Computed values

When In3TeI7 (P3m1) is calculated with r2SCAN+rVV10, the theoretical band gap Eg is 1.34 eV. We ran r2SCAN+rVV10 on MgAg2Rb2Cl6 (R-3m) and found that its theoretical band gap Eg is 3.16 eV.